Simulation summary

| Crystal | Space group | Theory | Average bond length from Ge to its 7 closest atoms [Å] |
|---|---|---|---|
| HfZrGe2O8 | Pm | DFT (PBEsol) | 2.178 |